Calculated properties

OH-terminated SiO₂(101) (α-cristobalite, single silanols, 4.9 OH nm⁻²), etch step (*O)SiF2(CH3) + HF(g) + NH3(g) → *OH + NH3(g) + SiF3(CH3)(g) (HF breaking the last Si-O back bond, with NH3 as the proton's relay), 1.63 nm² surface cell; RPBE//r²SCAN+rVV10 (remark: r2SCAN+rVV10 missed its lab check on barriers; a barrierless path may exist; a higher saddle may lie on the way; a proton is already shared or passed in the adsorbed state; the saddle covers only a later part of the step); reaction barrier measured from the adsorbed initial state 0.80 eV; overall Ea (max. rise from any state to a later one, incl. desorption) 0.80 eV